{"compound": "indium gallium zinc oxide", "space_group": "P2/m", "system": "O–O defect pair (Oᵢ–Oᵢ), cation-ordered structure, total magnetic moment 1 μB for q = +1 and 0 μB for q = 0", "method": "HSE06 + one-dimensional multiphonon theory", "remark": "one charge is never the lowest (negative U); the pair isn't bound at some charges; one vibration describes it poorly; other routes probably dominate; such values missed their lab check badly, and real capture can be far faster", "σn(T = 300 K) for direct multiphonon capture of an electron at a defect of charge +1 [cm²]": 8.3e-17, "σn(T = 150 K) for direct multiphonon capture of an electron at a defect of charge +1 [cm²]": 6.2e-17, "σn(T = 450 K) for direct multiphonon capture of an electron at a defect of charge +1 [cm²]": 1.1e-16, "electron capture coefficient Cn at 300 K by direct multiphonon capture, initial charge state +1 [cm³/s]": 1.9e-09, "apparent activation energy for thermally activated electron capture, from σn(T) near 300 K, capture at charge +1 [eV]": 0.02}
{"compound": "diffusion of Si along the (202̄1)[12̄10] symmetric tilt GB in hcp Ru", "method": "PBEsol", "remark": "the same calculation in r2SCAN missed its lab check", "segregation energy from the energetically most favorable site in bulk ruthenium (negative if exothermic) [eV]": -0.68}
{"compound": "bare Si(100), with buckled dimers (p(2×2))", "system": "reaction SiMe3(NHSiMe3) → SiMe3* + NHSiMe3* (dissociative adsorption), 1.18 nm² cell", "method": "r2SCAN+rVV10", "ZPE contribution to Ea (from the adsorbed state) [eV]": -0.02, "zero-point energy correction to the transition-state energy relative to the separated reactants [eV]": 0.01, "ZPE contribution to the adsorption energy of the intact reactant [eV]": 0.03, "zero-point correction to the energy of reaction, from isolated reactants to the product [eV]": 0.02}
{"compound": "4H-carborundum", "system": "C–Ti defect pair (Cᵢ–Ti_Si), 4H polytype, charge -1, spin 1/2, on the quasi-cubic site of Si, about Cs symmetry, nucleus: Si with 4 C at 1.80 to 1.90 Å, 2.62 Å from the atom with the most spin, mean of 2 alike", "method": "DD-PBE0 on HSE06 geometries", "remark": "the isotropic part lacks core polarization", "isotropic hyperfine interaction with the ²⁹Si nucleus [MHz]": -138, "anisotropic part b of the silicon-29 hyperfine interaction (where A∥ = a + 2b) [MHz]": -9.10}
{"compound": "encounter complex for gas-phase conversion of TaHF₄ and BH₃ into TaH₂F₃ and BH₂F by ligand exchange", "system": "S = 0", "method": "ωB97X-D3(BJ)", "Ta-F internuclear distance for the bond broken in going from reactants to products [angstrom]": 1.86, "Ta-F Mayer bond order (bond broken by the reaction)": 1.08, "B-H internuclear distance for the bond broken in going from reactants to products [angstrom]": 1.25, "B-H Mayer bond order (bond broken by the reaction)": 0.65, "separation of the tantalum and hydrogen atoms between which the reaction forms a bond [angstrom]": 2.08, "Mayer bond order of the new Ta–H bond made by the reaction": 0.30}
{"compound": "α-Al2O3", "space_group": "R-3c", "system": "Hf on Al's site next to interstitial O, charge +2, spin 1/2, about C1 symmetry, nucleus: O with 1 O at 1.35 Å and 3 Al at 1.90 to 2.14 Å, 1.35 Å from the atom with the most spin", "method": "HSE06", "p-orbital spin population in the atom's PAW sphere [electrons]": 0.114}
{"compound": "non-crystalline In–Ga–Zn oxide with [In]:[Ga]:[Zn] = 4:1:1", "system": "11 O atoms (those within 4 Å of the defect) at an O vacancy holding one H (charge +1; as H on metal; the missing O was bonded to 3 In; nearest metals In at 2.1 Å, In at 2.2 Å, In at 2.2 Å, In at 3.0 Å and In at 3.5 Å)", "method": "r²SCAN", "remark": "not checked against measurements; a learned potential made the glass; without the cell's charged background, about 0.2 eV higher per unit of positive charge", "initial-state contribution to the mean oxygen 1s binding-energy shift from the same atoms in the absence of the defect [eV]": 0.21}
{"compound": "bare monoclinic HfO₂(1̄11)", "system": "reaction SiH4 → SiH3* + H* (dissociative adsorption), 1.31 nm² supercell", "method": "transition-state theory on RPBE//r2SCAN+rVV10", "remark": "r2SCAN+rVV10 missed its lab check on barriers; a higher saddle may lie on the way", "base-10 logarithm of the forward reaction rate (s⁻¹ per vacant site) for the gaseous reactant at 1 Torr and 300 °C": -2.9, "base-10 logarithm of the forward reaction rate (s⁻¹ per vacant site) for the gaseous reactant at 1 Torr and 400 °C": -2.2}
{"compound": "regular Si atom (as a self-trapping site) near the interface of La-doped HfO2/SiO2 on Si(001)", "system": "2.0 Å into the amorphous SiO2 from interface 4, the lower (001) face of Si against SiO2, at a site bonded to 4 O, Fermi level at the VBM of Si", "method": "HISS", "remark": "one site in one model; not checked against measurements", "formation energy of the 0 charge state from the as-built neutral site [eV]": 0.00}
{"compound": "gas-phase ligand exchange TiHCpCl2 + SiH4 → TiH2CpCl + SiH3Cl", "method": "r2SCAN-D4//ωB97X-D3(BJ)", "remark": "not checked against measurements", "ΔH_rxn at 298 K [kJ/mol]": 115.1}
{"compound": "bare Pd(111)", "method": "r2SCAN+rVV10", "work function Φ [eV]": 5.27}
{"compound": "Si₂H₆(ad) → 2 SiH₃(ad) on Si-terminated Mo₃Si(110), precovered with 5.9 I per nm²", "system": "surface cell area 1.35 nm²", "method": "optB88-vdW//rev-vdW-DF2", "remark": "the same calculation in rev-vdW-DF2 missed its lab check on clean surfaces' barriers; it may split as it lands; the layer rearranges into a higher form than its reference, and a lower one may exist", "activation energy (Ea) relative to the adsorbed reactant state [eV]": 1.97}
{"compound": "gas-phase reaction between Al(C₂H₅)₃ and atomic H yielding Al(C₂H₄)(C₂H₅)₂ and H₂ by abstraction", "method": "ωB97X-D3(BJ)", "Δ‡S at 298 K and 1 bar (doublet PES, referenced to separated reactants) [J/(mol K)]": -107.1, "zero-point energy correction to the activation enthalpy from separated reactants (doublet pathway) [kJ/mol]": 0.9}
{"compound": "non-crystalline In-Zn oxide of metal composition In:Zn = 2:1", "system": "Zn atom (bonded to 5 O; 3.46 Å from the defect) at interstitial H (charge -1; as H on metal; nearest metals In at 1.8 Å, Zn at 2.2 Å, Zn at 2.5 Å, In at 2.7 Å and In at 3.0 Å)", "method": "LAK on r2SCAN geometries", "remark": "such values missed their lab check; a learned potential made the glass; usually not the lowest form at this charge; includes a lasting rearrangement of the glass", "C_Q (e²qQ/h) of ⁶⁷Zn [MHz]": 13.7}
{"compound": "fluorinated monoclinic ZrO2(-111), with 18.0 F per nm²", "system": "reaction ZrI4* → Zr vacancy + ZrI4(g) at a top Zr atom (originally bonded to 6 F; already out on the surface, 6.4 Å from its lattice site), in a rebuilt form of the surface, 1.33 nm² cell", "method": "rev-vdW-DF2//r2SCAN+rVV10", "remark": "not checked against measurements; a state may be metastable; includes a rearrangement of the surface; the surface has many rebuilt forms, and lower ones may exist; the surface is metastable, as it has a lower form", "E_des(etch product) [eV]": 1.66}
{"compound": "NH₂/NH-terminated β-Si₃N₄(101̄0) (4.5 NH₂/nm², 4.5 NH/nm²)", "system": "etch step (*N)SiF3 + HF(g) → *NH + SiF4(g) (HF breaking the last Si-N back bond; once the site has reacted with 2 HF; the site also has a dative bond to *NH2), 1.32 nm² surface cell", "method": "transition-state theory on HSE06-D3(BJ)//r2SCAN+rVV10 with a ωB97M-V cluster correction", "remark": "r2SCAN+rVV10 missed its lab check on barriers", "base-10 logarithm of the reaction rate in s⁻¹ per unoccupied site, starting from the gaseous reactant at 1 Torr and 250 °C": -2.0, "base-10 logarithm of the reaction rate in s⁻¹ per unoccupied site, starting from the gaseous reactant at 1 Torr and 600 °C": -0.3, "log10 of the rate constant in s⁻¹ for reaction from the adsorbed state at 25 °C": -7.2, "log10 of the rate constant in s⁻¹ for reaction from the adsorbed state at 250 °C": 1.2, "log10 of the rate constant in s⁻¹ for reaction from the adsorbed state at 600 °C": 5.7}
{"compound": "cubic yttrium sesquioxide", "system": "vacancy–Ge defect pair (v_O–Ge_Y), charge 0, spin 1/2, on the Y site with 6 O at a mean 2.28 Å, about C1 symmetry, nucleus: Y with 5 O at 2.21 to 2.30 Å, 3.79 Å from the atom with the most spin", "method": "DD-PBE0 on HSE06 geometries", "remark": "this charge is never the stable one; the isotropic part lacks core polarization", "isotropic HFCC of ⁸⁹Y [MHz]": -54.6, "anisotropic ⁸⁹Y hyperfine parameter b (A∥ = a + 2b) [MHz]": -4.96}
{"compound": "(Zn, Ge)-codoped w-AlN with Zn on 16.7% and Ge on 16.7% of cation sites", "system": "zero stress, single Al₃₂Zn₈Ge₈N₄₈ SQS, lowest-energy unconstrained switching path found, 48 f.u. reversed", "method": "LDA", "remark": "not checked against measurements", "ferroelectric switching barrier [meV per formula unit]": 89.0}
{"compound": "ZnO(0001) (wurtzite, hydroxylated, 5.6 bridging OH/nm²)", "system": "surface Zn atom (bonded to 4 O; 1.3 Å below the adsorbate-free surface's top heavy atom) beside the adsorbed product of the step OH* + H2O2 → OOH* + H2O, 0.92 nm⁻² coverage", "method": "r2SCAN ΔSCF on r2SCAN+rVV10 geometries", "remark": "the slab has an unscreened polarization field; the slab's own field lowers the top's lines by roughly 0.2 eV against the substrate's; its calibration, in a metal, may not carry over; the product may have lower forms", "Zn 2p3/2 binding energy (referenced to the vacuum level of the adsorbate-free surface, calibrated to one measured line) [eV]": 1024.75}
{"compound": "Si-for-Se substitution in a freestanding monolayer of GaSe", "method": "dielectric-dependent range-separated hybrid r2SCAN", "remark": "such values missed their lab check", "charge-state transition level (−/2−) referenced to the VBM [eV]": 3.43, "charge-state transition level (−/2−) under the CBM [eV]": 0.31, "ε(-1/-2) − E_vac [eV]": -3.36}
{"compound": "a-HfO₂-coated a-Al₂O₃", "system": "O atom (bonded to 3 Al at 1.77 to 1.92 Å; 4.6 Å from the defect's centre; 2.5 Å into the amorphous Al2O3 from the interface) at an O vacancy (charge +2; 0.1 Å into the amorphous Al2O3 from the interface) in a stack", "method": "PBEsol ΔSCF on HSE06 geometries", "remark": "atoms' shifts narrowly missed their lab check; one small model of the interface; includes a wider rearrangement of the stack; atoms move off their sites; a lower structure may be missing", "O 1s binding energy shift relative to the average inside the defect-free amorphous Al₂O₃ [eV]": 0.66, "O 1s initial-state shift with respect to the average binding energy in the interior of the amorphous Al₂O₃ without the defect [eV]": 0.65, "O 1s binding energy shift arising from final-state effects, relative to the average line inside the amorphous Al₂O₃ in the absence of the defect [eV]": 0.01}
{"compound": "SiH₂CH₃ on the Si-terminated tetragonal WSi₂(112) surface at an initial W coverage of 18.5 atoms/nm²", "system": "surface cell area 1.24 nm²", "method": "rev-vdW-DF2", "remark": "this method missed its lab check on clean surfaces; an adsorbed state may be short-lived; the layer is metastable", "formation energy (gas-phase references: CH₄, SiH₄, H₂) [eV]": -2.77}
{"compound": "amorphous In-Ga oxide (In:Ga = 1:1)", "system": "O atom (neighbours Ga at 1.82 Å (which has 4 O), Ga at 1.87 Å (4 O), In at 2.14 Å (5 O); 2.8 Å from the defect) at an O vacancy (charge +1; the missing O was bonded to 1 In and 2 Ga; nearest metals Ga at 1.6 Å, In at 2.1 Å, Ga at 2.8 Å, In at 3.4 Å and Ga at 3.5 Å)", "method": "LAK on r2SCAN geometries", "remark": "a learned potential made the glass", "integrated s spin density within the atom's PAW sphere [electrons]": 0.005, "p-orbital spin population in the atom's PAW sphere [electrons]": 0.036}
{"compound": "Mn segregated to the coincidence interface between Ru(0001) and N-terminated wurtzite AlN(0001̄)", "system": "area per solute 0.76 nm², supercell with 4:3 surface cells, rotation angle 30°, in-plane strains in AlN of 0.5% and 0.5%", "method": "r²SCAN", "remark": "this method missed its lab check; an idealized interface, with no sites tried inside the AlN; includes a transfer of charge that parted faces wouldn't have", "Rice-Wang change in work of separation per solute atom, solute on the AlN fracture surface (negative if embrittling) [eV]": -1.71, "change in work of separation per unit area, solute on the AlN fracture surface [J m-2]": -0.36}
{"compound": "ordered PbZr₀.₅Ti₀.₅O₃", "space_group": "R3m", "system": "Rh substituting for Zr", "method": "r²SCAN", "remark": "the spin is unsure", "Rh site-projected magnetic moment inside the PAW augmentation sphere, defect charge +1 [μB]": 1.02, "Rh site-projected magnetic moment inside the PAW augmentation sphere, defect charge 0 [μB]": 0.61}
{"compound": "(011̄2) GaF₃ with one additional GaF₃ unit", "system": "reaction Ga* + F* + HCOOH(g) → Ga(HCOO)* + HF(g) at the added Ga atom (originally bonded to 6 F), 2.01 nm² surface cell", "method": "ωB97M-V//r2SCAN+rVV10", "remark": "not checked against measurements; a state may be metastable", "ligand uptake energy (negative = exothermic) [eV]": -0.68}
{"compound": "adsorbed Mo monomer on compressively strained Pt(111) (3%, biaxial)", "method": "transition-state theory on r2SCAN+rVV10", "remark": "not checked against measurements; functionals disagree on its spin; only a scale, as the barrier is under 3 kT", "jump rate per path along the easiest diffusion direction at 250 °C [s⁻¹]": 1.7e+11, "jump rate per path along the easiest diffusion direction at 400 °C [s⁻¹]": 3.1e+11}
{"compound": "aqueous OH⁻ attack on the Si-H bond of SiH₂(SiH₃)-H, a cluster model of silicon, in the presence of N(CH₃)₄⁺", "system": "associative reaction path, 1 M etchant as a preformed complex, 3 added explicit waters", "method": "ωB97M-V/SMD//B3LYP-D4", "remark": "this method missed its lab check", "Gibbs energy of activation at 25 °C taken as the largest increase from the reactants or any preceding minimum [kJ/mol]": 64.0, "log10 k (Eyring, per bond, k in s⁻¹, 25 °C, 1 M preassociated etchant)": 1.6}
{"compound": "amorphous In₂O₃", "system": "O atom (bonded to 4 In; 2.63 Å from the defect) at an O vacancy holding one H (charge +1; as H on metal; the missing O was bonded to 4 In; nearest metals In at 2.3 Å, In at 2.4 Å, In at 2.5 Å, In at 2.6 Å and In at 3.5 Å)", "method": "LAK on r2SCAN geometries", "remark": "such values missed their lab check; a learned potential made the glass", "nuclear quadrupole coupling constant C_Q of ¹⁷O [MHz]": -1.66}
{"compound": "Ta2C", "space_group": "P-3m1", "system": "interstitial Cr", "method": "PBEsol on r2SCAN geometries", "remark": "not checked against measurements", "solution energy of Cr relative to bulk Cr [eV]": 4.86}
{"compound": "germanium(IV) oxide", "space_group": "P4₂/mnm", "system": "decohesion between adjacent (100) planes, rutile-type, interlayer spacing 0.50 Å at the cleavage plane, O as the top layer of each surface", "method": "r²SCAN", "energy per unit area to pull the two half-crystals rigidly apart by 0.15 Å [J m-2]": 0.167, "energy per unit area to pull the two half-crystals rigidly apart by 0.3 Å [J m-2]": 0.544, "energy per unit area to pull the two half-crystals rigidly apart by 0.45 Å [J m-2]": 0.997, "energy per unit area to pull the two half-crystals rigidly apart by 0.6 Å [J m-2]": 1.450, "energy per unit area to pull the two half-crystals rigidly apart by 0.8 Å [J m-2]": 1.979, "energy per unit area to pull the two half-crystals rigidly apart by 1.05 Å [J m-2]": 2.487}
{"compound": "bare TiN(100)", "system": "Cl atom (in Cl3Si; bonded to Si) of the adsorbed product of the step SiCl3* → SiCl2* + Cl* (earlier: Si2Cl6 dissociates at its bond to SiCl3; SiCl3 = trichlorosilyl), coverage 0.86 per nm²", "method": "r2SCAN on r2SCAN+rVV10 geometries", "remark": "the program warned about the relaxation's electronic state; the product may have lower forms", "ground-state q_Bader(Cl) [e]": -0.74}